PBEsol ΔSCF on r2SCAN+rVV10 geometries predicts that an Al atom (bonded to 3 Cl, and to O of the surface) of intact adsorbed AlCl3 on α-quartz SiO2(10-10) with 7.6 vicinal silanols per nm² (coverage 0.76 per nm²) (remark: its lab check passed, but had no case like this; its calibration, in a metal, may not carry over) has a core-level Al 2p3/2 binding energy (from the vacuum level of the adsorbate-free surface, calibrated to one measured line) of 80.74 eV. HSE06 gives a substitutional La impurity at the Hf site neighboring a substitutional Ta impurity at the Hf site in baddeleyite-type hafnium(IV) oxide (charge +1, spin 1/2, about C1 symmetry, nucleus: Hf with 7 O at 2.03 to 2.28 Å, 3.89 Å from the atom with the most spin) (remark: the isotropic part lacks core polarization) a principal ¹⁷⁷Hf hyperfine value (smallest in size) of -0.18 MHz, a principal ¹⁷⁷Hf hyperfine value (middle in size) of -0.28 MHz and a principal ¹⁷⁷Hf hyperfine value (largest in size) of 8.38 MHz.